DFT results

HSE run on RbAg₂ReBr₈ (rubidium silver rhenium bromide) (P1̄, triclinic) finished: calculated electronic band gap = 0.37 eV
r²SCAN run on LiAgZrSe₃ (lithium silver zirconium selenide) (P2₁/m, monoclinic) finished: energy above the convex hull = 49 meV/atom, cohesive energy = 4.10 eV atom⁻¹, D_calc = 5.32 g/cm^3
r²SCAN run on TiTa2Mo (Immm) (remark: metallic, and in good metals electrons carry most of the heat) finished: B/G = 2.54, speed of sound (longitudinal) = 4.81 km s⁻¹, speed of sound (transverse waves) = 2.44 km s⁻¹, average sound speed v_avg = 2.74 km s⁻¹, Debye temp. = 317 K, minimum lattice thermal conductivity = 0.81 W m⁻¹ K⁻¹
r²SCAN+U shifted to the HSE06 gap run on LiCrV(PO₄)₂F₂ (P1, triclinic) finished: long-wavelength index of refraction = 1.86, clamped-ion dielectric permittivity ε(∞) = 3.45, RI at 589 nm = 1.95, optical anisotropy Δn in the long-wavelength limit = 0.297, Δn(589 nm) = 0.422, direct optical absorption onset E_onset at 1 μm⁻¹ = 2.63 eV